Simulation summary

Within r2SCAN+rVV10//rev-vdW-DF2, the surface reaction N2O(ad) → NO(ad) + N(ad) on ethylbenzene-modified Ru(0001) (1.3 molecules nm⁻²) (1.59 nm² cell, PhEt: ethylbenzene) (remark: the same calculation in rev-vdW-DF2 missed its lab check on clean surfaces' barriers; the clean surface's value is doubtful; the clean surface's cell may differ in width) is found to have an energy of the transition state less that on the clean surface, both relative to the gas of -0.16 eV.
the reaction Rh(C2H4)2(Cp)* + O* → Rh(cyclo[CCHCHCHCH])(C2H4)2* + OH* on Rh(111) precovered with 5.1 O per nm² (1.57 nm² cell) was studied in optB88-vdW//rev-vdW-DF2 (remark: the same calculation in rev-vdW-DF2 missed its lab check on clean surfaces' barriers; the clean surface's cell may differ in width), where its energy of the transition state less that on the clean surface, both relative to the gas equals 0.29 eV.
the reaction HF* → F* + H* on Al-terminated θ-CuAl2(001) precovered with 10.9 F per nm² (1.46 nm² cell) was studied in optB88-vdW//rev-vdW-DF2 (remark: the same calculation in rev-vdW-DF2 missed its lab check on clean surfaces' barriers; the layer has a lower arrangement that the search missed; the barrier may be too high, as the path starts above the reactants' lowest state; the surface itself rearranges; counts from the reactant's rearranged layer; the top may be too high, as its layer is in a higher form than the reactant's; the search may have missed a lower arrangement of the layer; may include a further rebuilding of the surface; the saddle is mainly another motion than the bond's breaking; the clean surface's value is doubtful), where its energy of the transition state less that on the clean surface, both relative to the gas equals 0.20 eV.
the loss of one H atom from adsorbed BH3 to the Mo(110) surface, leaving BH2* and H*, at a (CH3)3CN precoverage of 1.7 per nm² (1.75 nm² cell) was studied in rev-vdW-DF2 (remark: this method missed its lab check on clean surfaces' barriers; the clean surface's cell may differ in width), where its energy of the transition state less that on the clean surface, both relative to the gas equals -0.12 eV.
the reaction Ni(iPr-amd)2* → Ni(CH3CH(CH2)NC(CH3)NCH(CH3)CH3)(iPr-amd)* + H* on Al/Ni-terminated NiAl(110) precovered with 12.2 Al per nm² (1.64 nm² cell, iPr-amd: N,N'-diisopropylacetamidinate) was studied in r2SCAN+rVV10//rev-vdW-DF2 (remark: the same calculation in rev-vdW-DF2 missed its lab check on clean surfaces' barriers; the surface itself rearranges; the clean surface was searched harder than the layer; it binds differently on the clean surface), where its energy of the transition state less that on the clean surface, both relative to the gas equals -0.69 eV.
the elementary step HCOO* → CO2* + H* on F-covered Ir(111) with 13.6 preadsorbed F atoms per nm² (1.03 nm² cell) was studied in optB88-vdW//rev-vdW-DF2 (remark: the same calculation in rev-vdW-DF2 missed its lab check on clean surfaces' barriers; the barrier may be too high, as the path starts above the reactants' lowest state; the saddle is mainly another motion than the bond's breaking; it binds differently on the clean surface), where its energy of the transition state less that on the clean surface, both relative to the gas equals 0.08 eV.
the reaction SiH3CH3* → SiH2CH3* + H* on Si-terminated tetragonal MoSi2(112) precovered with 14.5 F per nm² (1.24 nm² cell) was studied in rev-vdW-DF2 (remark: this method missed its lab check on clean surfaces' barriers; the layer has a lower arrangement that the search missed; the surface itself rearranges; the layer rearranges into a higher form than its reference, and a lower one may exist; may include a further rebuilding of the surface; it binds differently on the clean surface), where its energy of the transition state less that on the clean surface, both relative to the gas equals 0.52 eV.
the reaction Al(CH3)2Cl* → Al(CH3)Cl* + CH3* on Al/Co-terminated CoAl(110) precovered with 1.9 (EtCp) per nm² (1.6 nm² cell) was studied in r2SCAN+rVV10//rev-vdW-DF2 (remark: the same calculation in rev-vdW-DF2 missed its lab check on clean surfaces' barriers; the slab's lower magnetic state isn't used; the clean surface's value is doubtful; the clean surface's cell may differ in width), where its energy of the transition state less that on the clean surface, both relative to the gas equals 0.09 eV.
Co(CO)3(NO)(ads) → Co(CO)2(NO)(ads) + CO(ads) on CoSi2(111) (Si termination, Si precoverage 16.1 nm⁻²) (1.12 nm² cell) was studied in RPBE//rev-vdW-DF2 (remark: it binds differently on the clean surface; the clean surface's value is doubtful), where its energy of the transition state less that on the clean surface, both relative to the gas equals 0.50 eV.
iodine transfer to the surface (TiI4* → TiI3* + I*) on Si-terminated C54-TiSi2(111) with an initial Cl adatom density of 10.3 nm⁻² (1.36 nm² cell) was studied in RPBE//rev-vdW-DF2 (remark: the layer has a lower arrangement that the search missed; the surface itself rearranges; counts from the reactant's rearranged layer; the top may be too high, as its layer is in a higher form than the reactant's; may include a further rebuilding of the surface; it binds differently on the clean surface; the clean surface's value is doubtful), where its energy of the transition state less that on the clean surface, both relative to the gas equals 1.89 eV.
the reaction ScCl3* + Al* → ScCl2* + AlCl* on Al/Sc-terminated Al3Sc(111) precovered with 16.4 Al per nm² (1.16 nm² cell) was studied in RPBE//rev-vdW-DF2 (remark: the surface itself rearranges; the layer rearranges into a lower form than its reference), where its energy of the transition state less that on the clean surface, both relative to the gas equals 0.33 eV.
the reaction SiH2I2* → SiHI2* + H* on Ni/Si-terminated NiSi(111) precovered with 2.6 Si per nm² (1.16 nm² cell) was studied in rev-vdW-DF2 (remark: this method missed its lab check on clean surfaces' barriers; the clean surface's value is doubtful; DFT didn't follow the whole path; it binds differently on the clean surface), where its energy of the transition state less that on the clean surface, both relative to the gas equals 1.26 eV.